Simulation summary

hexagonal perovskite BaNiO3
functional: r2SCAN
bulk modulus: 99 GPa

PoTe5 (No. 63)
functional: rev-vdW-DF2
density: 7.10 g/cm³
states at Fermi level: 0.579 per eV per atom

ordered TiNI0.25Br0.75 (No. 99), wavelength: 850, thickness: 1500, diameter: 30, bias: 3, gap: HSE06, bands: hse06
functional: HSE06, with r2SCAN's spin-orbit correction
theoretical band gap in the photodiode: 0.80 eV

ZnCo3S4 (No. 121)
functional: HSE06
theoretical band gap: 2.46 eV

ZnBe4Se5 (No. 119)
functional: DD-r2SCANH with spin-orbit coupling
theoretical band gap: 3.83 eV

BaMn2VO4(AsO4) (No. 122)
functional: r2SCAN+U
largest atomic moment: 4.18 μB
magnetisation: 0.00 T
lead of parallel spins over the best other order: -39 meV per magnetic atom

Au3ScO6 (No. 2), temperature: 900, bands: hse06, carriers: electrons, doping: 19
functional: phonons at Γ and the response to a field (r2SCAN)
static permittivity, as AMSET was given it: 11.5
polar phonon's effective energy: 43 meV

CaCu2O4 (No. 88), gap: HSE06, wavelength: 365, period: 100, width: 30, height: 150
functional: Meep, on r2SCAN with the gap of HSE06
wire-grid extinction ratio at 365 nm: 15.5 dB
wire-grid transmittance at 365 nm: 75 %

CrSiS3 (No. 2)
functional: r2SCAN+rVV10
magnetic moment: 0.00 μB per atom

Hf5N4 (No. 164)
functional: Meep, on r2SCAN+D4
wire-grid extinction ratio at 193 nm: 34.4 dB
wire-grid transmittance at 193 nm: 26 %

HgGaAsBr2 (No. 70)
functional: r2SCAN+rVV10
magnetic moment: 0.00 μB per atom

NbAl5 (No. 182)
functional: linear response in r2SCAN
electron-phonon coupling λ: 0.98

L10 MnGa
functional: phonons alone in PBEsol, with the spins held in order, at 300 K
remark: relaxed again to a c axis 6% shorter than its try's
phonon-limited resistivity at 300 K: 19.60 μΩ cm
phonon-limited mean free path of electrons at 300 K: 8.7 nm

LiSr6Al6SbO18 (No. 148), start: r²SCAN
functional: GW (G0W0 from r2SCAN)
theoretical band gap: 6.63 eV

La8Ga2Ti2O19 (No. 6)
functional: HSE06
magnetic moment: 0.00 μB per atom

Lu2PSe (No. 166)
functional: r2SCAN+rVV10, from the Fermi surface
mean plasma frequency: 4.90 eV

PtPaSe (No. 129), (0 0 1) face
functional: r2SCAN+rVV10
surface energy: 0.61 J/m²

Li3ScTi4Co2Ni3Ge5 (No. 5)
functional: r2SCAN
density: 6.32 g/cm³
energy above competing phases: 18 meV/atom
cohesive energy: 4.52 eV/atom

Na4Li2GeSbS2 (No. 139)
functional: r2SCAN
least plasma energy over polarisations: 0.19 eV
ratio of the second-greatest to the greatest of the three principal plasma energies: 1
share of sunlight that a flat surface absorbs: 46 %
transmittance of daylight through a film 10 nm thick: 79 %
plasmonic quality −ε1/ε2 at 633 nm: 1.24
reflectance at 633 nm: 58 %

TiO(SeO3) (No. 7)
functional: r2SCAN+rVV10
shear modulus: 34 GPa
Young's modulus: 83 GPa

perovskite LaNiO3 (No. 167)
functional: r2SCAN
width of the hyperbolic range of photon energy: 0.00 eV
chroma C*: 10
lightness L*: 57
redness a*: 0.00
yellowness b*: 10
least plasma energy over polarisations: 3.02 eV

Al3Ti2SbSiO13 (No. 143)
functional: r2SCAN
formation energy: -2.90 eV per atom

VP2O7 (No. 43)
functional: r2SCAN+U
free path beyond which half of the heat is carried at 600 K by the Boltzmann equation in r2SCAN+U: 1.3 nm
share of the heat-carrying phonons' scattering that is by four-phonon collisions at 600 K by the Boltzmann equation in r2SCAN+U: 35.7 %

YZr2Co2NiSb3 (No. 156)
functional: r2SCAN
magnetic moment: 0.00 μB per atom